First-principles data

Co5Ga6Rh [Cmmm, orthorhombic] / r2SCAN / V/N: 12.0 A^3/atom
C14H34N12O12S4 [P-1, triclinic] / r²SCAN+rVV10 / V/N: 8.9 A^3/atom
Al2HfIr3 [P4/mmm, tetragonal] / r2SCAN / V/N: 14.7 A^3/atom
ScSe3 [Cmcm, orthorhombic] / r²SCAN+rVV10 / V/N: 21.1 A^3/atom
Bi2MgSr [P4/nmm, tetragonal] / r²SCAN+rVV10 / V/N: 31.6 A^3/atom
B4CaW [Pbam, orthorhombic] / r2SCAN / V/N: 10.5 A^3/atom
S6Sb2Ta3 [P63/mcm, hexagonal] / r2SCAN / V/N: 22.1 A^3/atom
Sc2TeSe [P-6m2] / r2SCAN / V/N: 23.1 A^3/atom
Fe2Hf3Mn7 [R-3m, rhombohedral] / r2SCAN / V/N: 14.8 A^3/atom
BaIn11Sn [C2/m, monoclinic] / r2SCAN / V/N: 28.4 A^3/atom
Ba3NaO6Pa [R-3c, rhombohedral] / r2SCAN / V/N: 18.3 A^3/atom
Ag2Co3La8 [P2/m, monoclinic] / r2SCAN / V/N: 29.9 A^3/atom
BaCr6S8 [R-3, rhombohedral] / r2SCAN / V/N: 19.6 A^3/atom
CdPuTe3Tl [Cmcm, orthorhombic] / r²SCAN+rVV10 / V/N: 33.5 A^3/atom
Cr3FeRh6 [P21/m, monoclinic] / r2SCAN / V/N: 13.5 A^3/atom
Cl8Cu2KMn [P-1, triclinic] / r²SCAN+U+rVV10 / V/N: 23.9 A^3/atom